At the DFT (r2SCAN) level, Mn2FeN2 [I4/mmm, no. 139] shows a first-neighbor distance r(Fe–N) of 1.88 angstrom and a first-neighbor distance r(Mn–N) of 2.08 angstrom.
At the DFT (r2SCAN) level, Zr4AgZn3 [P4/mmm] shows a first-neighbor distance r(Zr–Zn) of 2.89 angstrom and a first-neighbor distance r(Zr–Ag) of 2.93 angstrom.
According to DFT (r2SCAN), ZrCo4Rh [F-43m] has a shortest Co–Co bond length of 2.39 angstrom, a first-neighbor distance r(Co–Rh) of 2.81 angstrom and a first-neighbor distance r(Zr–Co) of 2.81 angstrom.
At the DFT (r2SCAN) level, Sc15Si9C [P63mc, no. 186] shows a first-neighbor distance r(Sc–C) of 2.27 angstrom and a first-neighbor distance r(Sc–Si) of 2.73 angstrom.
At the DFT (r2SCAN) level, La8ZnGa2 [C2/m] shows a first-neighbor distance r(La–Zn) of 3.12 angstrom and a first-neighbor distance r(La–Ga) of 3.14 angstrom.
At the DFT (r2SCAN) level, Y2ZrNi9 [R-3m, no. 166] shows a shortest Ni–Ni bond length of 2.40 angstrom, a first-neighbor distance r(Y–Ni) of 2.79 angstrom and a first-neighbor distance r(Zr–Ni) of 2.80 angstrom.
According to DFT (r2SCAN), AgAuNb2S4 [P-3m1, no. 164] has a first-neighbor distance r(Au–S) of 2.32 angstrom, a first-neighbor distance r(Ag–S) of 2.39 angstrom and a first-neighbor distance r(Nb–S) of 2.47 angstrom.
At the DFT (r2SCAN) level, SrSbO3 [P21/c, no. 14] shows a first-neighbor distance r(Sb–O) of 2.01 angstrom and a first-neighbor distance r(Sr–O) of 2.51 angstrom.
At the DFT (r2SCAN) level, Y5RhAu4 [P4/mmm, no. 123] shows a first-neighbor distance r(Y–Rh) of 3.00 angstrom and a first-neighbor distance r(Y–Au) of 3.09 angstrom.
According to DFT (r2SCAN), Sr2Pd4GaSn3 [P-4m2] has a first-neighbor distance r(Pd–Ga) of 2.65 angstrom, a first-neighbor distance r(Pd–Sn) of 2.65 angstrom and a first-neighbor distance r(Sr–Sn) of 3.51 angstrom.
According to DFT (r2SCAN), Ba2Zn3Ga4Sn [P-4m2, no. 115] has a first-neighbor distance r(Zn–Ga) of 2.61 angstrom, a first-neighbor distance r(Ga–Sn) of 2.78 angstrom and a first-neighbor distance r(Ba–Ga) of 3.44 angstrom.
At the DFT (r2SCAN) level, Sr3In4Pb [Cmcm, no. 63] shows a shortest In–In bond length of 2.97 angstrom, a first-neighbor distance r(In–Pb) of 3.03 angstrom, a first-neighbor distance r(Sr–Pb) of 3.48 angstrom and a first-neighbor distance r(Sr–In) of 3.50 angstrom.
According to DFT (r2SCAN), Na3WO4F [Pnma, no. 62] has a first-neighbor distance r(W–O) of 1.78 angstrom and a first-neighbor distance r(Na–F) of 2.22 angstrom.
According to r2SCAN+U, ZnCo3O7 [R-3, no. 148] has a first-neighbor distance r(Co–O) of 1.82 angstrom and a first-neighbor distance r(Zn–O) of 1.94 angstrom.
According to DFT (r2SCAN), La3PtAu2 [Immm, no. 71] has a first-neighbor distance r(La–Pt) of 2.96 angstrom and a first-neighbor distance r(La–Au) of 3.07 angstrom.
At the DFT (r2SCAN) level, Nb4W5Mo [P4/mmm, no. 123] shows a first-neighbor distance r(W–Mo) of 2.75 angstrom and a first-neighbor distance r(Nb–W) of 2.78 angstrom.